Computed values

With r²SCAN+rVV10, we obtain for Pt(111) in contact with Li<sub>2</sub>O(110) a spacing of 2.30 Å.

Calculations on Au(111) in contact with CaCO<sub>3</sub>(10−14) with r²SCAN+rVV10 yield a spacing of 2.56 Å.